Calculated properties

crystal & space group & system & method & remark & result \\
\hline
Ni-site K in amorphous Ni50Ta50 & - & averaged over sites & PBEsol on r²SCAN geometries & not checked against measurements; a learned potential made the glass; only 2 sites gave a value & substitution energy (against bulk K and bulk Ni) 6.19 eV \\
Rh(cyclo[C(CH2)CHCHCHCH])(chd)* → Rh(chd)* + cyclo[C(CH2)CHCHCHCH]* on Rh(100) & - & chd: 1,3-cyclohexadiene & r²SCAN+rVV10//rev-vdW-DF2 & the same calculation in rev-vdW-DF2 missed its lab check; an adsorbate's ring lies on the surface, and has nearly left its metal & activation barrier from the adsorbed reactant 0.13 eV \\
dissociation step *CHC → *CH + *C on the (100) facet of Ir & - & - & harmonic transition-state theory on RPBE//rev-vdW-DF2 & - & log10 of the forward rate constant in s⁻¹ (200 °C) -0.8; log10 of the forward rate constant in s⁻¹ (300 °C) 1.6; log10 of the forward rate constant in s⁻¹ (400 °C) 3.3; log10 of the backward rate constant in s⁻¹ (300 °C, per site at unit coverages) -3.8 \\
SiCl2I adsorbed on Ti5Si3(0001) exposing both Si and Ti atoms & - & - & rev-vdW-DF2 & the program warned about an electronic state & net Bader charge on the adsorbate -0.92 e; work function change on adsorption (one adsorbate per 1.44 nm²) 0.02 eV; highest harmonic wavenumber of the adsorbate 421 cm-1 \\
interstitial H near the Si(110)/SiO2 interface & - & on the a-SiO2 side, 3.0 Å from interface 2, bonds: 1 O at charge +1, 1 Si at charge -1 & DFT-HSE06 & one site in one model; its rebonding leaves an atom further out short of a bond; the H stays a proton, with its electrons on the stack's own atoms & net spin moment (charge state 0) 1 μB; length of the H atom's shortest bond, to O (charge state 0) 0.960 Å; intrinsic atomic orbital (IAO) charge of the H atom (charge state 0) 0.40 e; largest Hirshfeld spin of one atom, on Si (charge state 0) 0.53 μB \\
hydroxylated m-HfO2(-111) surface (OH coverage: 2.3 nm⁻² terminal, 2.3 nm⁻² bridging) & - & band of the antisymmetric In-C stretch of CH3 bonded to In (one mode per cell) at the reacting site after the step O-H* + InMe3 → O-InMe2* + CH4, cell area 1.3 nm² & rev-vdW-DF2 & not checked against measurements; the product may have lower forms & infrared intensity (per cell, field normal to the surface) 0.1 km/mol \\
reaction Ti(N(CH3)2)3(Cp)* → Ti(cyclo[CCHCHCHCH])(N(CH3)2)3* + H* on Si-terminated C54-TiSi2(111) precovered with 4.4 I per nm² & - & surface cell area 1.82 nm² & rev-vdW-DF2 & this method missed its lab check on clean surfaces' barriers; the layer rearranges into a higher form than its reference, and a lower one may exist; the clean surface was searched harder than the layer; it binds differently on the clean surface & energy of the transition state less that on the clean surface, both relative to the gas 0.67 eV \\
bixbyite indium sesquioxide & - & nitrogen-for-oxygen substitution paired with a silicon-for-indium substitution, charge +4, C1 symmetry, local vibrational mode: the 5th highest of 6 found about its light atoms & DFT-r2SCAN & its lab check passed, but had no case like this; the defect has a further local mode, which wasn't calculated & isotope shift of the harmonic wavenumber (³⁰Si in place of ²⁸Si at the defect's Si) -1.2 cm-1; isotope shift of the harmonic wavenumber (¹⁵N in place of ¹⁴N at the defect's N) -11.9 cm-1; isotope shift of the harmonic wavenumber (¹⁸O in place of ¹⁶O at an O 1.44 Å from the defect's N) -14.3 cm-1 \\
cluster of 6 zinc atoms on an octahedrally coordinated (1T) PtSe2 monolayer & - & no reaction with the surface & rev-vdW-DF2 & the same calculation in r2SCAN+rVV10 missed its lab check; a larger cell may hold a lower, longer shape; the flat form isn't level & energy of the heaped or upright form less the flat-lying form -0.01 eV \\
amorphous oxide with a metal composition of In:Ga:Zn = 3:1:2 & - & Ga atom (bonded to 4 O; 3.78 Å from the defect) at interstitial H (charge +1; as a hydroxyl; nearest metals Zn at 2.4 Å, Zn at 2.5 Å, Zn at 2.7 Å, Zn at 2.8 Å and Ga at 3.1 Å) & DFT-r2SCAN & such values missed their lab check; a learned potential made the glass; the sign means little, as η is near 1 & quadrupole coupling C_Q of ⁷¹Ga -12.6 MHz; field-gradient asymmetry η 0.99 \\
amorphous In-Ga-O with In:Ga = 1:2 & - & O atom (bonded to 3 Ga; 2.76 Å from the defect) at an O vacancy (charge 0; the missing O was bonded to 2 In and 1 Ga; nearest metals Ga at 1.6 Å, In at 1.7 Å, In at 2.7 Å, In at 2.9 Å and Ga at 3.4 Å) & HSE06 on r²SCAN geometries & such values missed their lab check; a learned potential made the glass; the sign means little, as η is near 1 & quadrupole coupling C_Q of ¹⁷O -4.73 MHz \\
V_N near the Al0.5Ga0.5N/GaN(0001) interface, with the Al0.5Ga0.5N pseudomorphic & - & GaN side of interface 1, the Ga-face (0001) of GaN facing Al0.5Ga0.5N, 1.6 Å in, 4 Ga neighbours & DFT-HSE06 & one site in one model & net spin moment (charge state +1) 0.00 μB; shortest distance across the vacancy, Ga-Ga (charge state +1) 3.19 Å \\
amorphous Ga-Zn-O with Ga:Zn = 1:5 & - & O atom (bonded to 1 Ga and 2 Zn at 1.83 to 2.00 Å), pristine, quenched model 7 & DFT-r2SCAN & such values missed their lab check; a learned potential made the glass & quadrupole coupling C_Q of ¹⁷O -1.85 MHz; field-gradient asymmetry η 0.87 \\
encounter complex in the gas-phase protolytic reaction of Ta(CH3O)2Cl3 with CH3OH yielding Ta(CH3O)3Cl2 and HCl & - & multiplicity: singlet & ωB97X-D3(BJ) & - & entropy at 298 K and 1 bar relative to the separated reactants -155.7 J/(mol K); total Hirshfeld charge on the first reactant's atoms -0.19 e \\
V interstitial in a-Ta40W35Si25 & - & relaxed from the largest voids, site-averaged & DFT-r2SCAN & a learned potential made the glass & Bader charge of V (at the easiest hop's saddle) 0.51 e; Bader volume of V (at the easiest hop's saddle) 11.3 Å³; magnetic moment of V (at the easiest hop's saddle) 0 μB; distance from V to its nearest atom (at the easiest hop's saddle) 2.33 Å \\
the reaction NH* → H* + N* on Al/Ni-terminated NiAl(110) precovered with 7.5 Al(CH3) per nm² & - & 0.94 nm² cell & harmonic transition-state theory on r²SCAN+rVV10//rev-vdW-DF2 & the same calculation in rev-vdW-DF2 missed its lab check on clean surfaces' barriers; an adsorbed state may be short-lived; the barrier may be too high, as the path starts above the reactants' lowest state; the surface itself rearranges; the layer rearranges into a higher form than its reference, and a lower one may exist & log10 of the forward rate constant in s⁻¹ (200 °C) -17.4; log10 of the forward rate constant in s⁻¹ (300 °C) -12.0; log10 of the forward rate constant in s⁻¹ (400 °C) -8.2 \\
β-Si3N4(0001) with 6.0 NH2 and 6.0 NH per nm² & - & etch step (*N)2(*NH)SiH + HCl(g) → (*N)2(*NH)SiCl + H2(g) (HCl replacing H), 1.50 nm² cell & HSE06-D3(BJ)//r²SCAN+rVV10 with a CCSD(T) cluster correction & not checked against measurements; a proton is already shared or passed in the adsorbed state & adsorption energy before reaction (negative if bound) -0.98 eV \\
interstitial H near the interface of HfO2/SiO2 on Si0.75Ge0.25(001) strained to Si & - & 0.3 Å into the amorphous SiO2 from interface 4, the lower (001) face of Si0.75Ge0.25 against SiO2, bonded to 1 O at charge +1, bonded to 1 Si at charge -1, Fermi level at the VBM of Si0.75Ge0.25, against H2 molecules & DFT-r2SCAN & one site in one model; its depth differs with its charge; not checked against measurements & formation energy (charge +1) 0.52 eV \\
diamond (carbon) & - & antimony at a substitutional site paired with the vacancy, minimum-energy geometry along the jump path & DFT-PBEsol & depends on the cell's size; the same calculation in r2SCAN missed its lab check & relaxation volume (charge -1, Fermi level at the valence band top) 10.6 Å³; relaxation volume (charge -1, Fermi level at the conduction band bottom) 9.8 Å³ \\
α-cristobalite SiO2(101) surface with 4.9 single silanol groups per nm² & - & surface O atom (bonded to Si, and to Si of the adsorbate; 0.1 Å above the adsorbate-free surface's top heavy atom) beside the adsorbed product of the step O-SiH2(SiH3)* + O3 → O-SiH(SiH3)(OOOH)* (earlier: Si3H8 binds at O-H and loses SiH3 as SiH4), surface concentration Γ = 0.61 nm⁻² & r²SCAN ΔSCF on r²SCAN+rVV10 geometries & its lab check passed, but had no case like this; the product may have lower forms & core-level O 1s binding energy (from the vacuum level of the adsorbate-free surface, calibrated to one measured line) 537.78 eV; core-level O 1s binding-energy shift (relative to the substrate's own line) -0.19 eV; initial-state part of the O 1s shift (relative to the substrate's own line) -0.10 eV; final-state (screening) part of the O 1s shift (relative to the substrate's own line) -0.09 eV \\
the intermediate in the aqueous cleavage of the Ge-O bond of GeH(SiH3)2-OH (a cluster model of SiGe) by OH⁻ & - & 3 further explicit waters, etchant at 1 mol/L, associative path; at this point: adduct & ωB97M-V/SMD//B3LYP-D4 & - & Ge-O Wiberg bond order (bond to the leaving group) 0.41; intrinsic atomic orbital charge on the central Ge 0.50 e; intrinsic atomic orbital charge on the leaving O -0.93 e \\
(111) surface of silicon with every outermost atom terminated by a single hydrogen atom & - & etch step (*Si)3Si(CH3) + HF(g) → (*Si)2SiF(CH3) + *SiH (HF breaking the Si-Si back bond), 1.15 nm² surface cell & RPBE//r²SCAN+rVV10 & r2SCAN+rVV10 missed its lab check on barriers; a lower path may exist & activation barrier (from the adsorbed state) 2.19 eV; transition-state energy (relative to the separated reactants) 2.17 eV; reverse barrier 1.84 eV \\
amorphous oxide with a metal composition of In:Ga:Zn = 1:3:2 & - & O atom (neighbours Ga at 1.83 Å (which has 4 O), Ga at 1.90 Å (4 O), In at 2.26 Å (6 O)), melt-quench model no. 7, without defects, 1 eV smearing, energy calibration from the experimental ZnO peak position & r²SCAN with half a core hole & such values missed their lab check; a learned potential made the glass & onset of the O K-edge absorption (where the cross-section reaches 0.25 Mb) 532.49 eV; centroid of the O K-edge absorption (over 528 to 548 eV) 538.83 eV; peak energy of the O K-edge absorption (1st of 4 peaks) 534.6 eV; peak energy of the O K-edge absorption (2nd of 4 peaks) 535.8 eV; peak energy of the O K-edge absorption (3rd of 4 peaks) 539.0 eV; peak energy of the O K-edge absorption (4th of 4 peaks) 546.4 eV \\
Al2SbAs & P-4m2 & Ta on Al's site, an ordered alloy & G0W0 from r²SCAN + r²SCAN+rVV10 relaxation energies & spin-orbit coupling matters here, and is left out; less sure for a partly filled d or f shell; a charge may not be stable; not converged with the cell's size; not checked against measurements & transition level above valence band (+2/+1) 0.34 eV \\